Computed values

| Compound | Space group | System | Functional | Remark | Result |
|---|---|---|---|---|---|
| AuCaSrSb | #216 | uniaxial strain ∥ [100]: +1.5% | r²SCAN | - | minimum optical phonon frequency ω_min at the Γ point (imaginary modes negative) 38.74 1/cm |
| SrAgAsO4 | Cmcm | - | PET-OMat-S (machine-learned potential) | - | minimum optical phonon frequency ω_min at the Γ point (imaginary modes negative) 34.41 1/cm |
| NbSrNO2 | #46 | - | r²SCAN | - | minimum optical phonon frequency ω_min at the Γ point (imaginary modes negative) -81.76 1/cm |
| pyrochlore V2Lu2O7 | - | - | MACE-MPA-0 (machine-learned potential) | - | minimum optical phonon frequency ω_min at the Γ point (imaginary modes negative) 45.49 1/cm |
| Ga2BP3 | #44 | - | GGA-PBEsol | - | minimum optical phonon frequency ω_min at the Γ point (imaginary modes negative) 102.0 1/cm |
| In4CuAu | #123 | biaxial ε_∥ = -0.5%, (110) plane | PET-MAD-S 1.6 (machine-learned potential) | - | minimum optical phonon frequency ω_min at the Γ point (imaginary modes negative) 55.93 1/cm |
| CdSrCs2Cl6 | #225 | - | PBEsol+D3(BJ) | - | minimum optical phonon frequency ω_min at the Γ point (imaginary modes negative) -42.15 1/cm; mean electronic dielectric constant ε_∞ 3.024; mean long-wavelength refractive index 1.739; refractive index difference n_e − n_o 0.000 |
| LiThNSe | R-3m | +4.5% shear strain between [11-20] and [1-100] | GGA-PBEsol | - | minimum optical phonon frequency ω_min at the Γ point (imaginary modes negative) 81.79 1/cm |
| CdZn3Se2STe | Cm | - | HSE | - | minimum optical phonon frequency ω_min at the Γ point (imaginary modes negative) 56.50 1/cm |
| β-MoGe2 | - | +1.6% strain along [001], no Poisson relaxation | r²SCAN | - | minimum optical phonon frequency ω_min at the Γ point (imaginary modes negative) 182.7 1/cm |
| CuAg2Mo2 | #107 | uniaxial strain ∥ [001]: +0.8% | EAM (force field) | doubtful: it relaxed to a cell whose proportions differ from the given one's by over 8% | minimum optical phonon frequency ω_min at the Γ point (imaginary modes negative) 70.59 1/cm |
| hcp Al | P63/mmc | +0.8% uniaxial strain along [0001] | LDA | - | minimum optical phonon frequency ω_min at the Γ point (imaginary modes negative) 140.9 1/cm |